DFT results

Calculations on N-site C (C_N) (next to 6 Ta) in hexagonal Ta2MoN3 (No. 187) (1 in 12) with HSE06 yield a N(E) within ~0.4 eV of EF of 0.195 states/eV per atom.

Calculations on the tetragonal BaGa2Ge2 (100) surface (No. 139) (4.5 Å film) with r2SCAN+D3(BJ)-ATM yield a surface energy per unit area of 0.73 J m-2.

With MS-PBEl, we obtain for monoclinic Nb2Pt2S7Br (No. 8) (far pair) (remark: doubtful: it includes the strain energy of another functional's geometry) a defect–defect interaction energy (negative if attractive) of 1.287 eV.

With r2SCAN, we obtain for the rhombohedral Pt3Cu2 (0001) surface (No. 166) (10.8 Å film) a N(E) within ~0.2 eV of EF of 0.773 states/eV per atom.

With SCAN+rVV10, we obtain for Nb-site Co (Co_Nb) in D022 NbAl3 (1 in 9) (remark: doubtful: it includes the strain energy of another functional's geometry) a ΔE_sub of 1.85 eV.

With PBEsol, we obtain for Pd-site Li (Li_Pd) in cubic ErPdCu4 (No. 216) (1 in 4) (remark: doubtful: the cells may be in different spin or electronic states, so their differences needn't come from the stated change) a ΔE_sub of 0.24 eV.

With vdW-DF3-opt1, we obtain for vanadium-site Fe (Fe_V) (4-fold site) in orthorhombic V3C2 (No. 63) (1 in 18) a N(E) within ~0.4 eV of EF of 0.596 states/eV per atom.

With LDA, we obtain for orthorhombic InSbSe3 (No. 36) (remark: doubtful: the gap is so narrow that the bands may be inverted) a hole conductivity effective mass (directional harmonic mean) of 0.411 m0.

Calculations on a neutral S-on-Te antisite (next to 4 Cd) in PbCd5S3Te3 (Cm) (36-atom cell, from the pure elements) with rMS-RPBEl (remark: doubtful: it includes the strain energy of another functional's geometry) yield a formation energy of -0.07 eV.

With HSE06, we obtain for the orthorhombic Au2GeSb (100) surface (No. 59) (12.5 Å film) (remark: doubtful: it includes the strain energy of another functional's geometry) a surface energy per unit area of 0.60 J m-2.

With PBEsol+DMFT, we obtain for a nanosheet of trigonal MnS2O6F2 (No. 147) (2 layers) a largest long-lived d-shell local moment in the paramagnetic state of 4.862 Bohr magnetons and a largest equal-time local magnetic moment of any d shell of 4.876 Bohr magnetons.

With PBEsol, we obtain for tetragonal ZrRhAu (No. 107) an atomic volume of 17.2 Å^3/atom.

With PBEsol, we obtain for the tetragonal ScNi2Zn (110) surface (No. 123) (6.6 Å film) (remark: doubtful) a N(E) within ~0.2 eV of EF of 0.404 states/eV per atom.

Calculations on a neutral Zn-site vacancy (V_Zn) in tetragonal CaLa2Zn (No. 123) (32-atom cell) with PBEsol yield a N(E) within ~0.4 eV of EF of 1.288 states/eV per atom.

With r2SCAN, we obtain for Sb-site Sn (Sn_Sb) in cubic RbKNaSb (No. 216) (1 in 8) a length of lattice vector a of 8.234 Å, a ⟨d⟩ from the doped site to its 8 NNs of 3.586 Å and a ΔV_atom/V_atom of 1.268 %.

Calculations on As substituting for Se (site 5 of 6) in Cd3Hg2ZnSe6 (Pm) (1 in 12) with N12 (remark: doubtful) yield a total spin moment per cell of 0.439 Bohr magnetons and a max. atomic spin moment ms of 0.079 Bohr magnetons.